Computed values

Within r2SCAN with semicore states, an O atom (bonded to 1 Ga and 3 Zn at 1.91 to 2.03 Å) in a-InGaZnO (In:Ga:Zn = 1:1:2) (undefected host, quenched structure no. 1) (remark: such values missed their lab check; a learned potential made the glass; the sign means little, as η is near 1) is found to have a quadrupole coupling C_Q of ¹⁷O of 3.70 MHz.
Within LAK on r2SCAN geometries, an O atom (neighbours Ga at 1.83 Å (which has 4 O), Zn at 1.89 Å (4 O), Ga at 2.00 Å (4 O), In at 2.65 Å (6 O); 2.06 Å from the defect) at an O vacancy (charge +2; the missing O was bonded to 2 Ga and 1 Zn; nearest metals Ga at 1.9 Å, Zn at 1.9 Å, Ga at 2.0 Å, Zn at 3.2 Å and Zn at 3.3 Å) in a-InGaZnO4 cooled at a rate of 3 × 10¹² K/s (remark: such values missed their lab check; a learned potential made the glass) is found to have a quadrupole coupling C_Q of ¹⁷O of 4.42 MHz and a field-gradient asymmetry η of 0.63.
An O atom (bonded to 1 In and 3 Zn; 3.18 Å from the defect) at an O vacancy holding one H (charge -1; as H on metal; the missing O was bonded to 3 In; nearest metals In at 1.9 Å, In at 2.2 Å, In at 2.4 Å, In at 2.5 Å and Ga at 3.6 Å) in amorphous In-Ga-Zn oxide (In:Ga:Zn = 5:1:6) was studied in r²SCAN (remark: such values missed their lab check; a learned potential made the glass; it may ionize in a larger cell; metals trap two of the electrons, and in HSE06 such forms are almost never as stable as charge +1; includes a lasting rearrangement of the glass), where its quadrupole coupling C_Q of ¹⁷O equals -1.17 MHz and its field-gradient asymmetry η equals 0.87.
An O atom (bonded to 1 In, 1 Ga and 1 Zn; 3.51 Å from the defect) at interstitial H (charge -1; as H on metal; nearest metals Zn at 1.6 Å, Ga at 1.8 Å, Zn at 2.8 Å, Zn at 2.9 Å and Ga at 2.9 Å) in a-InGaZnO (In:Ga:Zn = 1:3:2) was studied in LAK on r2SCAN geometries (remark: such values missed their lab check; a learned potential made the glass; usually not the lowest form at this charge), where its quadrupole coupling C_Q of ¹⁷O equals 4.41 MHz.
Within r²SCAN, an O atom (bonded to 4 Zn; 2.68 Å from the defect) at interstitial H (charge -1; as H on metal; nearest metals Ga at 1.7 Å, Zn at 2.0 Å, Zn at 2.4 Å, Zn at 2.8 Å and Zn at 3.2 Å) in a-InGaZnO (In:Ga:Zn = 2:1:3) (remark: such values missed their lab check; a learned potential made the glass; usually not the lowest form at this charge) is found to have a quadrupole coupling C_Q of ¹⁷O of 1.96 MHz and a field-gradient asymmetry η of 0.68.
An O atom (bonded to 4 In; to 3 In without the defect; 3.67 Å from the defect) at interstitial H (charge -1; as a hydroxyl; nearest metals In at 2.4 Å, In at 2.5 Å, In at 2.6 Å, In at 2.7 Å and In at 2.9 Å) in a-InGaZnO (In:Ga:Zn = 10:1:1) was studied in r²SCAN (remark: such values missed their lab check; a learned potential made the glass; the structure isn't a minimum in HSE06; it may ionize in a larger cell; metals trap two of the electrons, and in HSE06 such forms are almost never as stable as charge +1; includes a lasting rearrangement of the glass), where its quadrupole coupling C_Q of ¹⁷O equals -2.04 MHz and its field-gradient asymmetry η equals 0.79.
Within HSE06 on r2SCAN geometries, an O atom (bonded to 3 Ga; 3.90 Å from the defect) at an O vacancy (charge +2; the missing O was bonded to 3 Ga; nearest metals Ga at 2.3 Å, Ga at 2.4 Å, Ga at 2.7 Å, Ga at 3.0 Å and Ga at 3.3 Å) in amorphous Ga2O3 (a-Ga2O3) (remark: such values missed their lab check; a learned potential made the glass) is found to have a quadrupole coupling C_Q of ¹⁷O of -5.90 MHz.
Within r²SCAN, an O atom (bonded to 1 In, 1 Ga and 2 Zn; 3.37 Å from the defect) at interstitial H (charge -1; as H on metal; nearest metals Ga at 1.7 Å, In at 2.1 Å, In at 2.4 Å, Zn at 2.8 Å and In at 3.0 Å) in a-InGaZnO (In:Ga:Zn = 1:2:1) (remark: such values missed their lab check; a learned potential made the glass; usually not the lowest form at this charge; includes a lasting rearrangement of the glass) is found to have a quadrupole coupling C_Q of ¹⁷O of -4.11 MHz and a field-gradient asymmetry η of 0.46.
An O atom (bonded to 1 In, 1 Ga and 2 Zn at 1.88 to 2.18 Å) in a-InGaZnO (In:Ga:Zn = 4:2:3) (undefected host, quenched structure no. 5) was studied in LAK on r2SCAN geometries (remark: such values missed their lab check; a learned potential made the glass), where its quadrupole coupling C_Q of ¹⁷O equals -2.74 MHz.
An O atom (bonded to 3 In; 3.14 Å from the defect) at an O vacancy (charge 0; the missing O was bonded to 2 In and 2 Ga; nearest metals Ga at 1.8 Å, In at 1.9 Å, Ga at 2.2 Å, In at 2.7 Å and Ga at 3.3 Å) in amorphous ternary oxide containing indium and gallium in a mole ratio of 3 to 1 was studied in r²SCAN (remark: such values missed their lab check; a learned potential made the glass; it may ionize in a larger cell), where its quadrupole coupling C_Q of ¹⁷O equals -3.51 MHz and its field-gradient asymmetry η equals 0.60.
An O atom (bonded to 3 Ga; 2.69 Å from the defect) at an O vacancy holding one H (charge -1; as H on metal; the missing O was bonded to 1 In and 2 Ga; nearest metals Ga at 1.9 Å, Ga at 2.0 Å, In at 2.2 Å, In at 3.1 Å and Ga at 3.2 Å) in amorphous ternary oxide containing indium and gallium in a mole ratio of 1 to 1 was studied in r²SCAN (remark: such values missed their lab check; a learned potential made the glass; it may ionize in a larger cell; metals trap two of the electrons, and in HSE06 such forms are almost never as stable as charge +1), where its quadrupole coupling C_Q of ¹⁷O equals 5.94 MHz and its field-gradient asymmetry η equals 0.27.
Within r²SCAN, an O atom (bonded to 1 In, 2 Ga and 1 Zn at 1.82 to 2.26 Å) in amorphous In-Ga-Zn oxide (In:Ga:Zn = 3:1:2) (defect-free, quenched sample 2) (remark: such values missed their lab check; a learned potential made the glass) is found to have a quadrupole coupling C_Q of ¹⁷O of -2.98 MHz and a field-gradient asymmetry η of 0.65.
An O atom (bonded to 1 In and 3 Zn; 3.74 Å from the defect) at an O vacancy (charge 0; the missing O was bonded to 2 In and 1 Ga; nearest metals Ga at 1.6 Å, In at 1.7 Å, In at 2.2 Å, Zn at 3.8 Å and In at 3.9 Å) in a-InGaZnO (In:Ga:Zn = 2:1:1) was studied in HSE06 on r2SCAN geometries (remark: such values missed their lab check; a learned potential made the glass), where its quadrupole coupling C_Q of ¹⁷O equals 4.45 MHz.
Within LAK on r2SCAN geometries, an O atom (bonded to 2 In and 1 Ga; 3.15 Å from the defect) at an O vacancy (charge 0; the missing O was bonded to 2 In and 2 Ga; nearest metals Ga at 1.5 Å, In at 1.9 Å, In at 2.3 Å, Ga at 2.5 Å and Ga at 3.4 Å) in amorphous ternary oxide containing indium and gallium in a mole ratio of 1 to 2 (remark: such values missed their lab check; a learned potential made the glass) is found to have a quadrupole coupling C_Q of ¹⁷O of 3.94 MHz.
An O atom (bonded to 3 In; 3.49 Å from the defect) at an O vacancy (charge 0; the missing O was bonded to 4 In; nearest metals In at 1.8 Å, In at 2.2 Å, In at 2.9 Å, In at 3.0 Å and In at 3.1 Å) in amorphous In2O3 was studied in r²SCAN (remark: such values missed their lab check; a learned potential made the glass; it may ionize in a larger cell; includes a lasting rearrangement of the glass), where its quadrupole coupling C_Q of ¹⁷O equals 5.25 MHz and its field-gradient asymmetry η equals 0.26.
Within r²SCAN, an O atom (bonded to 4 In; 2.73 Å from the defect) at interstitial H (charge -1; as a hydroxyl; nearest metals Ga at 2.6 Å, In at 2.6 Å, Ga at 2.6 Å, In at 2.7 Å and Ga at 3.1 Å) in amorphous In-Ga-Zn oxide (In:Ga:Zn = 2:2:1) (remark: such values missed their lab check; a learned potential made the glass; it may ionize in a larger cell; metals trap two of the electrons, and in HSE06 such forms are almost never as stable as charge +1) is found to have a quadrupole coupling C_Q of ¹⁷O of -2.27 MHz and a field-gradient asymmetry η of 0.65.
An O atom (bonded to 2 In and 1 Ga; 2.69 Å from the defect) at interstitial H (charge -1; as H on metal; nearest metals Ga at 1.5 Å, Ga at 2.6 Å, Ga at 2.9 Å, In at 2.9 Å and In at 3.3 Å) in amorphous ternary oxide containing indium and gallium in a mole ratio of 2 to 1 was studied in LAK on r2SCAN geometries (remark: such values missed their lab check; a learned potential made the glass; usually not the lowest form at this charge; includes a lasting rearrangement of the glass), where its quadrupole coupling C_Q of ¹⁷O equals 5.32 MHz.
An O atom (bonded to 3 In and 1 Zn at 1.96 to 2.36 Å) in a-InGaZnO (In:Ga:Zn = 2:1:2) (undefected host, quenched structure no. 1) was studied in r²SCAN (remark: such values missed their lab check; a learned potential made the glass), where its quadrupole coupling C_Q of ¹⁷O equals 3.23 MHz and its field-gradient asymmetry η equals 0.34.
An O atom (bonded to 2 In and 2 Zn; 3.42 Å from the defect) at interstitial H (charge +1; as a hydroxyl; nearest metals Zn at 2.2 Å, Zn at 2.4 Å, Zn at 2.5 Å, In at 2.6 Å and In at 2.7 Å) in amorphous ternary oxide containing indium and zinc in a mole ratio of 1 to 1 was studied in HSE06 on r2SCAN geometries (remark: such values missed their lab check; a learned potential made the glass; includes a lasting rearrangement of the glass), where its quadrupole coupling C_Q of ¹⁷O equals -2.43 MHz.
Within LAK on r2SCAN geometries, an O atom (bonded to 3 In and 1 Zn at 1.98 to 2.19 Å) in amorphous ternary oxide containing indium and zinc in a mole ratio of 1 to 3 (undefected host, quenched structure no. 2) (remark: such values missed their lab check; a learned potential made the glass) is found to have a quadrupole coupling C_Q of ¹⁷O of -1.28 MHz.